Formula & Space group & Functional & Remark & Isotropic aggregate VS [km s⁻¹] & ΘD (elastic) [K] \\
\hline
Zn2HfGeO6 & R3 & DFT-PBEsol & - & 2.621 & 399.7 \\
orthorhombic ordered Sr2CuO2Br0.5Cl0.5I & Amm2 & SevenNet-0 (machine-learned potential) & - & 1.767 & 205.0 \\
triclinic Ta5MoC5 & P1 & PET-MAD-S 1.6 (machine-learned potential) & - & 2.813 & 409.4 \\
monoclinic ordered SrNiSn0.5Si1.5 & Cm & SevenNet-0 (machine-learned potential) & - & 1.959 & 242.1 \\
Ti2WSi2 & P4/mbm & DFT-r2SCAN & - & 4.098 & 551.9 \\
orthorhombic SrSn2Te3 & Pmc21 & DFT-PBEsol & - & 1.735 & 180.2 \\
triclinic ordered In0.25Ga0.75P0.25Sb0.75 & P1 & DFT-PBEsol & doubtful: it relaxed to a cell whose proportions differ from the given one's by over 8% & 2.334 & 255.5 \\
monoclinic ordered Cd0.5Zn0.125Hg0.375Se0.5Te0.5 & Cm & MACE-MPA-0+D3(BJ) (machine-learned potential) & - & 1.337 & 142.2 \\
V2Co5Ni & I4/mmm & SevenNet-l3i5 (machine-learned potential) & - & 3.176 & 478.5 \\
orthorhombic Ti6Ag3Au5 & Amm2 & MACE-MPA-0 (machine-learned potential) & - & 2.027 & 263.1 \\
orthorhombic LaPtAu3 & Imm2 & DFT-HSE06 & - & 0.971 & 119.0 \\
monoclinic ordered Pt2Al2.5In0.5 & Cm & PET-OMat-S (machine-learned potential) & - & 2.482 & 321.3 \\
monoclinic ordered Al0.5Ga0.5NbO4 & Cm & SevenNet-0+D3(BJ) (machine-learned potential) & - & 3.665 & 529.0 \\
Al5P4Sb & Imm2 & DFT-r2SCAN & - & 4.064 & 479.5 \\
monoclinic Mg6SeSTe4 & Cm & PET-OMat-S+D3(BJ) (machine-learned potential) & - & 1.878 & 203.4 \\
La2PbO5 & Pbam & HISS & - & 2.847 & 394.5 \\